{"formula": "LaSc4Mg5", "sg": "P4/mmm", "xc": "r2SCAN meta-GGA", "volume [Å3/atom]": 24.9}